Computed values

N₂NiOSr₃ (P4/mmm) / HSE06 / calculated energy band gap 2.53 eV